Crystal	Space group	Functional	B0 [GPa]
Hf4Rh3Ti	Pmmm	r²SCAN	162
S3Se2SnY6	C2/m	r²SCAN	82